## In0.125Al0.875N/GaN on GaN(10−10)
HSE06 with spin–orbit coupling results
remark: this method failed a lab check: barrier for holes
valence-band edge of In0.125Al0.875N above that of GaN: -0.403 eV

## SrZrO3/BaZrO3 on BaZrO3(001)
a dielectric-dependent hybrid with spin–orbit coupling results
valence-band edge of SrZrO3 above that of BaZrO3: -0.185 eV
calculated energy gap of SrZrO3: 5.77 eV
calculated energy gap of BaZrO3: 5.16 eV

## Ca0.5Pb0.5HfO3/SrZr0.75Hf0.25O3 on Ba0.5Sr0.5Hf0.25Sn0.75O3(001)
a dielectric-dependent hybrid with spin–orbit coupling results
valence-band edge of Ca0.5Pb0.5HfO3 above that of SrZr0.75Hf0.25O3: 1.37 eV
calculated energy gap of Ca0.5Pb0.5HfO3: 4.42 eV
calculated energy gap of SrZr0.75Hf0.25O3: 6.03 eV

## β-Ga2O3/β-In0.25Al0.75GaO3 heterostructure grown on β-Al0.25Ga1.75O3(−201)
a dielectric-dependent hybrid with spin–orbit coupling results
remark: this method failed a lab check: barrier for holes
valence-band edge of β-Ga2O3 above that of β-In0.25Al0.75GaO3: -0.0661 eV

## Sr0.5Pb0.5HfO3/BaSnO3 on BaSnO3(001)
a dielectric-dependent hybrid with spin–orbit coupling results
valence-band edge of Sr0.5Pb0.5HfO3 above that of BaSnO3: 1.15 eV
calculated energy gap of Sr0.5Pb0.5HfO3: 4.35 eV
calculated energy gap of BaSnO3: 3.03 eV

## Na0.5K0.5NbO3/SrSnO3 heterostructure grown on NdScO3(001)
a dielectric-dependent hybrid with spin–orbit coupling results
valence-band edge of Na0.5K0.5NbO3 above that of SrSnO3: 0.726 eV
calculated energy gap of Na0.5K0.5NbO3: 2.92 eV
calculated energy gap of SrSnO3: 4.41 eV

## InP/Hg0.3125Cd0.6875S0.9375Se0.0625 on InP(110)
HSE06 with spin–orbit coupling results
valence-band edge of InP above that of Hg0.3125Cd0.6875S0.9375Se0.0625: 0.587 eV
calculated energy gap of InP: 1.38 eV
calculated energy gap of Hg0.3125Cd0.6875S0.9375Se0.0625: 1.44 eV

## Al0.375In0.625P/Ge heterostructure grown on AlAs0.875Sb0.125(110)
HSE06 with spin–orbit coupling results
valence-band edge of Al0.375In0.625P above that of Ge: -1.28 eV
calculated energy gap of Al0.375In0.625P: 2.26 eV
calculated energy gap of Ge: 0.466 eV

## PbSnO3/BaTi0.75Sn0.25O3 heterostructure grown on PbSnO3(001)
a dielectric-dependent hybrid with spin–orbit coupling results
valence-band edge of PbSnO3 above that of BaTi0.75Sn0.25O3: 0.578 eV
calculated energy gap of PbSnO3: 3.00 eV
calculated energy gap of BaTi0.75Sn0.25O3: 3.43 eV

## Hg0.3125Zn0.6875S0.3125Se0.6875/Ge heterostructure grown on Ge(110)
HSE06 with spin–orbit coupling results
valence-band edge of Hg0.3125Zn0.6875S0.3125Se0.6875 above that of Ge: -1.12 eV
calculated energy gap of Hg0.3125Zn0.6875S0.3125Se0.6875: 1.50 eV
calculated energy gap of Ge: 0.716 eV

## β-Al0.75In0.5Ga0.75O3/β-Ga0.5Al1.5O3 heterostructure grown on β-Al0.5Ga1.5O3(010)
a dielectric-dependent hybrid with spin–orbit coupling results
remark: this method failed a lab check: barrier for holes
valence-band edge of β-Al0.75In0.5Ga0.75O3 above that of β-Ga0.5Al1.5O3: 0.222 eV

## KTaO3/Sr0.5Ca0.5Sn0.25Ti0.75O3 heterostructure grown on K0.5Ag0.5TaO3(001)
a dielectric-dependent hybrid with spin–orbit coupling results
valence-band edge of KTaO3 above that of Sr0.5Ca0.5Sn0.25Ti0.75O3: -0.0637 eV
calculated energy gap of KTaO3: 3.81 eV
calculated energy gap of Sr0.5Ca0.5Sn0.25Ti0.75O3: 3.94 eV

## β-Ga1.5Al0.5O3/β-AlGa0.5In0.5O3 heterostructure grown on β-Ga2O3(−201)
a dielectric-dependent hybrid with spin–orbit coupling results
remark: this method failed a lab check: barrier for holes
valence-band edge of β-Ga1.5Al0.5O3 above that of β-AlGa0.5In0.5O3: -0.237 eV

## Ga0.5625Al0.4375N/Al0.875In0.125N heterostructure grown on GaN(0001)
HSE06 with spin–orbit coupling results
remark: this method failed a lab check: barrier for holes
valence-band edge of Ga0.5625Al0.4375N above that of Al0.875In0.125N: 0.200 eV

## β-Ga2O3/β-Ga1.25Al0.75O3 heterostructure grown on β-AlGaO3(010)
a dielectric-dependent hybrid with spin–orbit coupling results
remark: this method failed a lab check: barrier for holes
valence-band edge of β-Ga2O3 above that of β-Ga1.25Al0.75O3: -0.00984 eV

## BaTi0.25Zr0.75O3/KNb0.25Ta0.75O3 heterostructure grown on PbSnO3(001)
a dielectric-dependent hybrid with spin–orbit coupling results
valence-band edge of BaTi0.25Zr0.75O3 above that of KNb0.25Ta0.75O3: -0.421 eV
calculated energy gap of BaTi0.25Zr0.75O3: 4.38 eV
calculated energy gap of KNb0.25Ta0.75O3: 3.28 eV

## Hg0.0625Mg0.9375S0.6875Se0.25Te0.0625/InP heterostructure grown on InP(110)
HSE06 with spin–orbit coupling results
valence-band edge of Hg0.0625Mg0.9375S0.6875Se0.25Te0.0625 above that of InP: -1.07 eV
calculated energy gap of Hg0.0625Mg0.9375S0.6875Se0.25Te0.0625: 2.88 eV
calculated energy gap of InP: 1.38 eV

## AlAs/ZnS0.75Te0.25 on GaAs(110)
HSE06 with spin–orbit coupling results
valence-band edge of AlAs above that of ZnS0.75Te0.25: 0.322 eV
calculated energy gap of AlAs: 1.97 eV
calculated energy gap of ZnS0.75Te0.25: 2.09 eV

## BaTiO3/LaScO3 heterostructure grown on BaTiO3(001)
a dielectric-dependent hybrid with spin–orbit coupling results
valence-band edge of BaTiO3 above that of LaScO3: 0.210 eV
calculated energy gap of BaTiO3: 3.19 eV
calculated energy gap of LaScO3: 6.20 eV

## GaP/Ge heterostructure grown on GaAs0.5P0.5(110)
HSE06 with spin–orbit coupling results
valence-band edge of GaP above that of Ge: -1.13 eV
calculated energy gap of GaP: 2.10 eV
calculated energy gap of Ge: 0.556 eV
experiment: the interface of Ge with GaP: valence band offset = 0.8 eV (in size, photoemission)

## AlAs0.0625Sb0.9375/InP0.3125Sb0.6875 on Al0.0625Ga0.9375Sb(001)
HSE06 with spin–orbit coupling results
valence-band edge of AlAs0.0625Sb0.9375 above that of InP0.3125Sb0.6875: -0.428 eV
calculated energy gap of AlAs0.0625Sb0.9375: 1.51 eV

## In0.125Al0.4375Ga0.4375As0.8125P0.1875/Ge on MgS0.5625Se0.4375(110)
HSE06 with spin–orbit coupling results
valence-band edge of In0.125Al0.4375Ga0.4375As0.8125P0.1875 above that of Ge: -0.912 eV
calculated energy gap of In0.125Al0.4375Ga0.4375As0.8125P0.1875: 1.62 eV
calculated energy gap of Ge: 0.281 eV

## AlAs/ZnSe on GaAs(110)
HSE06 with spin–orbit coupling results
valence-band edge of AlAs above that of ZnSe: 0.528 eV
calculated energy gap of AlAs: 1.97 eV
calculated energy gap of ZnSe: 2.32 eV
experiment: the interface of AlAs with ZnSe: valence band offset = 0.2 eV (in size, (001) face, Se-rich interface)

## KTaO3/KNb0.5Ta0.5O3 heterostructure grown on NdScO3(001)
a dielectric-dependent hybrid with spin–orbit coupling results
valence-band edge of KTaO3 above that of KNb0.5Ta0.5O3: -0.102 eV
calculated energy gap of KTaO3: 3.72 eV
calculated energy gap of KNb0.5Ta0.5O3: 3.25 eV

## Al0.375Ga0.625N/Al0.25Ga0.75N on GaN(0001)
HSE06 with spin–orbit coupling results
remark: this method failed a lab check: barrier for holes
valence-band edge of Al0.375Ga0.625N above that of Al0.25Ga0.75N: -0.0562 eV

## GaN/AlN heterostructure grown on Al0.625Ga0.375N(10−10)
HSE06 with spin–orbit coupling results
remark: this method failed a lab check: barrier for holes
valence-band edge of GaN above that of AlN: 0.916 eV
experiment: the interface of GaN with AlN (wurtzite): valence band offset = 0.57 eV (in size, film, AlN grown on GaN, strained)

## InP/MgS heterostructure grown on In0.25Ga0.75As(110)
HSE06 with spin–orbit coupling results
valence-band edge of InP above that of MgS: 2.12 eV
calculated energy gap of InP: 1.43 eV
calculated energy gap of MgS: 4.29 eV

## Ga0.5625Al0.4375N/Ga0.4375Al0.5625N heterostructure grown on GaN(0001)
HSE06 with spin–orbit coupling results
remark: this method failed a lab check: barrier for holes
valence-band edge of Ga0.5625Al0.4375N above that of Ga0.4375Al0.5625N: 0.0484 eV

## KNbO3/LaSc0.75Ga0.25O3 heterostructure grown on SrTiO3(001)
a dielectric-dependent hybrid with spin–orbit coupling results
valence-band edge of KNbO3 above that of LaSc0.75Ga0.25O3: -0.0773 eV
calculated energy gap of KNbO3: 2.98 eV
calculated energy gap of LaSc0.75Ga0.25O3: 6.41 eV

## LaLu0.25Al0.75O3/Sr0.5Pb0.5Sn0.75Ge0.25O3 heterostructure grown on SrTiO3(001)
a dielectric-dependent hybrid with spin–orbit coupling results
valence-band edge of LaLu0.25Al0.75O3 above that of Sr0.5Pb0.5Sn0.75Ge0.25O3: -0.244 eV
calculated energy gap of LaLu0.25Al0.75O3: 6.04 eV
calculated energy gap of Sr0.5Pb0.5Sn0.75Ge0.25O3: 2.94 eV

## β-Al0.5In0.25Ga1.25O3/β-Al0.25Ga1.75O3 on β-Al0.25Ga1.75O3(010)
a dielectric-dependent hybrid with spin–orbit coupling results
remark: this method failed a lab check: barrier for holes
valence-band edge of β-Al0.5In0.25Ga1.25O3 above that of β-Al0.25Ga1.75O3: 0.0983 eV

## In0.1875Al0.1875Ga0.625As/CdS heterostructure grown on In0.1875Al0.1875Ga0.625As(110)
HSE06 with spin–orbit coupling results
valence-band edge of In0.1875Al0.1875Ga0.625As above that of CdS: 1.24 eV
calculated energy gap of In0.1875Al0.1875Ga0.625As: 1.27 eV
calculated energy gap of CdS: 2.07 eV